Computed values

Task: estimate the DFT-PBEsol result for Ag on the Ni site at the (110) twin boundary in MnP-type NiSi (1.47 solute atoms/nm²) (remark: not checked against measurements).
Answer: segregation energy from the same sort of site in bulk NiSi (negative if bound) at the most stable site -0.36 eV